Computed values

* La3Sn (space group Pm-3m), (111) facet, 11.7 Å thick layer: LDA (VWN) (remark: doubtful: it includes the strain energy of another functional's geometry) surface formation energy 0.95 J/m²
* Au2InGa2 (space group P6_3/mmc), (0001) facet, 19.7 Å thick layer: PET-OMAD-S (machine-learned potential) surface formation energy 0.75 J/m²
* Ta2ZrN3 (space group P-62m), (10-10) surface, 4.6 Å film: PET-OMAD-S (machine-learned potential) surface formation energy 2.96 J/m²
* ε-Ti2N (space group P4_2/mnm), (100) facet, 5.0 Å thick layer: PBE surface formation energy 2.63 J/m²
* L11 NiCu (space group R-3m), (10-10) surface, 3.6 Å film: PBEsol surface formation energy 2.29 J/m²
* RuIrNiCu (space group Pmm2), (110) facet, 4.4 Å thick layer: PET-OMat-S (machine-learned potential) surface formation energy 1.98 J/m²
* PbCdTe2 (space group R-3m), (11-20) facet, 8.8 Å thick layer: PBEsol surface formation energy 0.29 J/m²
* Al3P2As (space group Imm2), (100) surface, 7.8 Å film: PBEsol surface formation energy 0.91 J/m²
* PtPd (space group I41/amd), (110) surface, 5.6 Å film: PBE surface formation energy 1.82 J/m²
* Y2GaSn2As (space group Amm2), (010) facet, 8.8 Å thick layer: PBE surface formation energy 0.64 J/m²
* CdZnO2 (space group P3m1), (11-20) facet, 5.2 Å thick layer: PBEsol (remark: doubtful: it includes the strain energy of another functional's geometry) surface formation energy 0.97 J/m²
* AlCu (space group R-3m), (10-10) facet, 5.6 Å thick layer: PBEsol (remark: doubtful: it includes the strain energy of another functional's geometry) surface formation energy 1.43 J/m²
* CdHgSSe (space group P3m1), (11-20) facet, 4.3 Å thick layer: MACE-MPA-0+D3(BJ) (machine-learned potential) surface formation energy 0.32 J/m²
* RuNiGe2 (space group Pmn2_1), (010) facet, 17.0 Å thick layer: SevenNet-l3i5 (machine-learned potential) surface formation energy 1.64 J/m²
* Na5Cl3I2 (space group C2/m), (100) facet, 6.1 Å thick layer: PW91 surface formation energy 0.37 J/m²
* LuGaO3 (space group R3c), (11-20) facet, 10.8 Å thick layer: MACE-MPA-0+D3(BJ) (machine-learned potential) surface formation energy 1.47 J/m²